1. BaLa2Cl8 (C2/m): r2SCAN magnetization M 0.0 μB per atom
2. Ba4Bi2O (I4mm): r2SCAN+rVV10 density ρ 6.29 g cm⁻³, E_hull (compound itself excluded from the hull) -64 meV per atom, cohesive energy of the solid 4.14 eV per atom
3. Rh₂Ge₃Se₃ (No. 148): r2SCAN+rVV10 average volume per atom 20 Å³/atom
4. MnSnO₂(OH)₂ (No. 7): HSE06 computed Eg^dir 2.57 eV